Computed values

crystal  space group  case  theory  remark  result
bare Mo(110)  -  N atom (in C4H12N2Ti; bonded to 2 C and Ti) of the adsorbed product of the step Ti(NMe2)3* → Ti(NMe2)2* + NMe2* (earlier: Ti(NMe2)4 dissociates at its bond to NMe2), coverage 0.89 per nm²  PBEsol ΔSCF on r2SCAN+rVV10 geometries  its lab check passed, but had no case like this; the product may have lower forms; the hole is probably overscreened in this small cell  binding energy of the N 1s photoemission line (zero at the Fermi level, calibrated using one measured line) 398.04 eV
cubic In₂O₃  -  N_O-Al_In pair, charge +2, C1 symmetry, local vibrational mode: the highest of 3 found about its light atoms, mainly a stretch of O-N  DFT-r2SCAN  its lab check passed, but had no case like this  harmonic ¹⁴N → ¹⁵N isotope shift for the defect N atom -17.8 cm^-1; harmonic wavenumber shift Δν for ¹⁸O-for-¹⁶O substitution at one oxygen atom 1.38 Å from the defect's nitrogen -27.2 cm^-1
Ag on the Ru site at the Σ3 (111)[11̄0] symmetric tilt grain boundary of CsCl-type RuAl  -  1.62 solute atoms per nm²  r2SCAN + Landauer transport  this method missed its lab check on pure metals' clean boundaries; the solute hardly binds there; the solute's site lies off the boundary plane; may not be converged  increase in resistance-area product over the clean boundary 0 fΩ m²; resistance–area product (RA) 1.50 fΩ m²; R̄ 67.6 %; G/A (Landauer) 0.4504 ×10¹⁵ S/m²
amorphous gallium zinc oxide with an atomic Ga:Zn ratio of 1:1  -  O atom (neighbours Ga at 1.82 Å (which has 4 O), Ga at 1.84 Å (4 O), Zn at 2.08 Å (4 O); 2.6 Å from the defect) at an O vacancy with one H 2.5 Å away (charge -1; as H on metal; the missing O was bonded to 1 Ga and 2 Zn; the metals nearest to the vacant site are Ga at 1.6 Å, Zn at 1.7 Å, Zn at 2.2 Å, Ga at 2.9 Å and Ga at 3.3 Å)  LAK ΔSCF on r2SCAN geometries  not checked against measurements; a learned potential made the glass; metals trap two of the electrons; without the cell's charged background, about 0.2 eV higher per unit of positive charge  E_B(O 1s) − ⟨E_B(O 1s, defect-free film)⟩ -0.18 eV
amorphous In-Ga-Zn oxide (In:Ga:Zn = 3:1:2)  -  O atom (neighbours Ga at 1.83 Å (which has 4 O), In at 2.11 Å (5 O), Zn at 2.18 Å (4 O), In at 2.33 Å (6 O); 1.65 Å from the defect) at an O vacancy (charge +2; the missing O was bonded to 1 In, 2 Ga and 1 Zn; nearest metals Zn at 2.2 Å, Ga at 2.3 Å, Ga at 2.4 Å, In at 2.5 Å and Zn at 3.4 Å), 1 eV broadening, energy scale calibrated to ZnO's measured peak  r2SCAN with a full core hole  not checked against measurements; a learned potential made the glass  O K-edge XAS peak cross-section (1st of 3 peaks) 1.04 Mb; O K-edge XAS intensity at the top of peak 2 of 3 (as a cross section) 0.99 Mb; O K-edge absorption cross section at the 3rd of 3 peaks 0.42 Mb
otherwise H-covered Si(110)  -  band of the symmetric Ge-H stretch of GeH3 bonded to Ge (2 modes per cell) at the reacting site after the step Ge2H6(g) → GeH3* + GeH3* (at two bonded surface atoms (bare Ge and bare Ge)), 1.3 nm² cell  rev-vdW-DF2  the product may have lower forms  intensity-weighted average harmonic wavenumber 2032 cm^-1
H solute at the Σ13 (510)/[001] symmetrical tilt grain boundary of bcc W  -  one solute atom per 0.77 nm²  RPBE  the same calculation in r2SCAN missed its lab check  E_seg at the most stable segregation site, relative to an interstitial site in bulk W (negative if bound) -1.19 eV
first transition state of HF₂⁻-driven Si-C bond cleavage in water for Si(OH)₃-CH₃, a cluster representing low-k organosilicate glass (OSG)  -  1 further explicit water, etchant at 1 mol/L, associative path; at this point: Si-F forms  B3LYP-D4/C-PCM  -  Si–C(leaving group) distance 1.859 angstrom; magnitude of the unstable-mode frequency 131 cm^-1; internuclear distance of the nascent Si–F bond 2.179 angstrom; attack angle relative to the bond to the leaving group 84 degrees
the aqueous equilibrium [Hg(C2HO4)(H2O)5]⁺ ⇌ [Hg(C2O4)(H2O)3] + 2 H2O + H⁺  -  ligand, in any protonation state: oxalate  ωB97M-V/SMD//B3LYP-D4 with no outer waters and a literature proton hydration energy  this method missed its lab check; the method's mean absolute error on like measurements is 4.1 log units  acidity constant pK_a at 25 °C -2.6; standard Gibbs free energy of reaction at 25 °C -15.0 kJ/mol
clean Rh(111)  -  band of the C-H stretch of CH3 bonded to two Rh (the lower in wavenumber of 2 such; one mode per cell) at the reacting site after the step AlMe3 → AlMe2* + Me*, 1.0 nm² cell  DFT-PBEsol  such values missed their lab check in r2SCAN+rVV10; the product may have lower forms  harmonic frequency 2093 cm^-1
crystalline InGaZnO₄ (R3m) at a substitutional Ge doping level of 1.4×10²¹/cm³ (Zn-site fraction 11.1%)  -  crystal with Ga and Zn in separate layers, periodic array of neutral dopants, at the undoped r2SCAN lattice, site symmetry m, no spin-orbit coupling  TASK on r2SCAN geometries  the same calculation in HSE06 missed its lab check  cc component of the optical mass tensor for undoped host bands rigidly filled to the same electron density 1.08 m₀; m*_opt ⊥ c (undoped host, rigid bands, same n) 0.531 m₀
OH-terminated amorphous SiO₂ (4.1 OH nm⁻²)  -  band of the N-C stretch of CH2 bonded to C and N (mixed with the C-C stretch of CH3 bonded to C; 2 modes per cell) at the reacting site after the step O-H* + Hf(NEtMe)4 → O-Hf(NEtMe)3* + HNEtMe, 1.5 nm² cell  rev-vdW-DF2  not checked against measurements; one small patch, and a learned potential made the glass; the product may have lower forms  IR intensity per cell with the field normal to the surface 11 km/mol
gas-phase reaction Cr(CO)5(NH3) → Cr(CO)4(NH3) + CO  -  -  a collision-limit estimate on PBE0-D3(BJ)  not checked against measurements  maximum possible log10 k∞ at 200 °C, k∞ in s⁻¹ 0.8; maximum possible log10 k∞ at 300 °C, k∞ in s⁻¹ 3.9; maximum possible log10 k∞ at 400 °C, k∞ in s⁻¹ 6.1
diamond-cubic Ge  Fd-3m  Sn on Ge's site next to interstitial H, at the measured lattice, charge 0, spin 1/2, about C3v symmetry, nucleus: Sn with 4 Ge at 2.60 to 2.84 Å, part of the defect and with the most spin  PBEsol on HSE06 geometries  this charge is never the stable one; not a gapped ground state in this method; sensitive to the k-mesh  Voronoi atomic spin population ρ 0.081 electrons
the gas-phase silylation VCl4 + SiH2Cl2 → V(SiHCl2)Cl3 + HCl  -  -  ωB97M-V//ωB97X-D3(BJ)  not checked against measurements; spin-contaminated  activation enthalpy ΔH‡ at 298 K for the doublet pathway from isolated reactants 157.4 kJ/mol
reaction Co(tmeda)Cl2(g) + 3 SiH3N(CH3)2(g) → CoSi2(s) + tmeda(g) + 3 HN(CH3)2(g) + SiCl2(g) + 3 H2(g)  -  tmeda: tetramethylethylenediamine  RPBE//rev-vdW-DF2  this method missed its lab check, putting depositions too far uphill  E_elec(products) − E_elec(reactants) -0.66 eV; reaction free energy ΔG(T = 200 °C, p_i = 1 bar for each gas) -3.00 eV; reaction free energy ΔG(T = 300 °C, p_i = 1 bar for each gas) -3.47 eV; reaction free energy ΔG(T = 400 °C, p_i = 1 bar for each gas) -3.94 eV